First-principles data

crystal & system & theory & remark & atoms-in-molecules (AIM) charge on Cu in the ground state [e] & Cu Bader charge (core-hole state, incl. hole charge) [e] \\
\hline
bare Cu(110) & surface Cu atom (bonded to 7 Cu, and to N of the adsorbate; 0.1 Å above the adsorbate-free surface's top heavy atom; one of 2 alike) beside the adsorbed product of the step SiMe3(NMe2) → SiMe3* + NMe2*, coverage 0.93 per nm² & r2SCAN on r2SCAN+rVV10 geometries & the product may have lower forms & 0.23 & 0.70 \\